DFT results

Boltzmann equation in PET-MAD, on a structure that the potential relaxed and DFT didn't run on LaCuO2 (R-3m), temperature: 300, grain: 50 finished: mean phonon thermal conductivity κph at 300 K and 50 nm grain size from the Boltzmann transport equation with a machine-learned interatomic potential = 5.09 W/(m·K)
Boltzmann equation in PET-OMat, on a structure that the potential relaxed and DFT didn't run on B2 O6 U1 V1 (R-3), temperature: 300, grain: 50 finished: mean phonon thermal conductivity κph at 300 K and 50 nm grain size from the Boltzmann transport equation with a machine-learned interatomic potential = 3.90 W/(m·K)
Boltzmann equation in PET-MAD, on a structure that the potential relaxed and DFT didn't run on Rh1 Ru3 Sb9 Te3 (R3), temperature: 300, grain: 50 finished: mean phonon thermal conductivity κph at 300 K and 50 nm grain size from the Boltzmann transport equation with a machine-learned interatomic potential = 3.19 W/(m·K)
Boltzmann equation in PET-MAD, on a structure that the potential relaxed and DFT didn't run on ordered Hg0.5Cd0.5S (P-4m2), temperature: 300, grain: 50 finished: mean phonon thermal conductivity κph at 300 K and 50 nm grain size from the Boltzmann transport equation with a machine-learned interatomic potential = 0.77 W/(m·K)